Calculated properties

monoclinic ordered Mg$_{0.25}$Cd$_{0.25}$Zn$_{0.375}$Hg$_{0.125}$Te (Cm); PBEsol; energy of mixing from MgCdHg2Te4 and MgCdZn2Te4 in the Pmm2 structure 0.891 meV/atom
monoclinic ordered Mg$_{0.25}$Cd$_{0.25}$Zn$_{0.125}$Hg$_{0.375}$Te (Cm); r2SCANh (remark: doubtful: it includes the strain energy of another functional's geometry); energy of mixing from MgCdHg2Te4 and MgCdZn2Te4 in the Pmm2 structure 1.395 meV/atom